Computed values

crystal & functional & remark & result \\
\hline
interface of Si with Si$_{1-x}$Ge$_{x}$ (x = 0.875) (substrate: Si$_{0.75}$Ge$_{0.25}$(110)) & HSE06+SOC & - & conduction-band edge of the second layer above that of the first layer 0.317 eV; valence-band edge of the first layer above that of the second layer -0.821 eV; theoretical energy gap of the first layer 1.052 eV; theoretical energy gap of the second layer 0.549 eV \\
I41/amd YSi2(001) on Fm-3m LiCl(100) & r2SCAN+rVV10 with HSE06 band edges & this method failed a lab check: a barrier's change between two metals on one substrate & n-type Schottky barrier 3.72 eV; p-type Schottky barrier 4.17 eV \\